an isolated neutral Zn–Lu atom pair (lowest state found, repulsive part of V(R), classical collision of moving Zn with stationary Lu, lab-frame projectile energy) was studied in scalar-relativistic r²SCAN (remark: not checked against measurements), where its nuclear stopping cross section (at 137 eV) equals 234 eV Å², its nuclear stopping cross section (at 412 eV) equals 447 eV Å², its nuclear stopping cross section (at 1374 eV) equals 860 eV Å² and its nuclear stopping cross section (at 4121 eV) equals 1450 eV Å².
Within scalar-relativistic r²SCAN, an isolated pair of neutral Se and Sb atoms (lowest electronic state found, classical scattering by the repulsive part of the potential, Se striking Sb at rest, by laboratory energy) (remark: not checked against measurements) is found to have a nuclear stopping cross section (at 165 eV) of 387 eV Å², a nuclear stopping cross section (at 495 eV) of 731 eV Å², a nuclear stopping cross section (at 1649 eV) of 1360 eV Å² and a nuclear stopping cross section (at 4946 eV) of 2130 eV Å².